[PBEsol] triclinic Hf₂MoO₆ (P1̄, triclinic), W_Mo center, 1 in 4 (remark: doubtful: the moment doesn't fit the electron count, so bands are partly filled on this k-mesh): net spin magnetic moment per cell = 7.778 μ_B, maximum site-projected spin moment = 1.361 μ_B
[BEEF-vdW] orthorhombic Ca₂Cu₃Zn (Fmmm, orthorhombic), neutral Zn_Cu center (site 1 of 2), 36-atom cell: DOS within ~0.4 eV of EF = 0.470 states/eV per atom
[HISS] trigonal AcO₆ScTe (P312, trigonal), (112̄0) facet, 5.4 Å film: conduction band minimum below the vacuum level = 3.38 eV
[HSE06] orthorhombic Ag₃Cu₅Fr₆Rb₂ (Fmmm, orthorhombic): mixing energy relative to Fr₃RbAg₄ and Fr₃RbCu₄ in the Pmmm structure = 1.359 meV/atom
[r2SCAN] Mg4Au3Bi (R-3m), neutral C interstitial, 32-atom cell: DOS within ~0.4 eV of EF = 0.246 states/eV per atom
[HSE06] orthorhombic AuSr₂Zn₃ (Fmmm, orthorhombic), neutral V_Zn center (site 2 of 2), 36-atom cell: DOS within ~0.4 eV of EF = 0.528 states/eV per atom
[PBEsol] orthorhombic BCuSSe (I2₁2₁2₁, orthorhombic): mh* (harmonic average over directions) = 0.606 m0, Voigt–Reuss–Hill shear modulus = 57.99 GPa, polycrystalline Young's modulus (Hill) = 148.7 GPa, Voigt-Reuss-Hill Poisson ratio ν_VRH = 0.282, speed of sound (longitudinal, polycrystalline) = 6.112 km s⁻¹, vt (polycrystal) = 3.369 km s⁻¹
[r2SCAN] Ti2NbAl9 (I4/mmm), V substituting for Ti, 1 in 8: DOS within ~0.4 eV of EF = 0.325 states/eV per atom
[r2SCAN] orthorhombic HgMgSe₂ (Pna2₁, orthorhombic), Ga_Mg center, 1 in 8: calculated largest gap near EF = 1.069 eV, calculated E_LUMO − E_HOMO = 0.000 eV
[HSE06] trigonal Ba₃MnO₉Sn₂ (P3̄m1, trigonal), neutral V_Sn center, 30-atom cell (remark: doubtful): calculated largest gap near EF = 0.719 eV
[HSE06+D3(BJ)] monoclinic Mo₃Se₇TeV (Cm, monoclinic) (remark: doubtful: it includes the strain energy of another functional's geometry): E_f = -0.65 eV atom⁻¹
[r2SCAN] tetragonal Ag₈Y (I4/mmm, tetragonal), (100) facet, 8.8 Å film: workfunction = 4.30 eV
[r²SCAN+rVV10] orthorhombic O₅Ta₂ (Pmmn, orthorhombic), Al_Ta center, 25% Al: net spin magnetic moment per cell = 2 μ_B, maximum site-projected spin moment = 0.968 μ_B
[PBEsol] Co₄Fe, film, in (0001) orientation,, about 8 Å thick ({111} on the underlying cubic axes), with Ni for the outermost Co: workfunction = 4.40 eV
[PBEsol] tetragonal Be₂CuGaS₄ (I4̄2m, tetragonal), Si_Ga center, 1 in 4: ΔE_sub = 2.11 eV
[HSE12s] tetragonal Cu₂MgZn₄ (I4/mmm, tetragonal), (101) facet, 7.7 Å film: DOS within ~0.2 eV of EF = 0.304 states/eV per atom